Crystal	Symmetry	Method	Remark	Mixing enthalpy with respect to Pm-3m KZnF3 and Pm-3m RbZnF3 [meV/atom]
cubic Zn2KRbF6	Fm-3m	HSE06	doubtful: it includes the strain energy of another functional's geometry	1.504